Computed values

dried amorphous SiO2, with strained, exposed Si and 1.4 free OH per nm², reaction GeH4 → GeH3* + H* (with the H going to the surface's O, opening one of the surface's Si-O bonds), 1.45 nm² cell | r2SCAN+rVV10 (remark: one patch of a glass that a learned potential made; the slab has a lower form) | d(H–O) of the new bond in the product: 0.97 angstrom | d(Ge–Si) of the new bond in the product: 2.35 angstrom